Simulation summary

Within PBEsol at r2SCAN's lattice, Ca on Al's site next to Si on Al's site in wurtzite AlN [P63mc] (charge +1, C1 symmetry) is found to have a ⟨d(Si–N)⟩ over 2 N neighbors of the defect Si of 1.749 Å.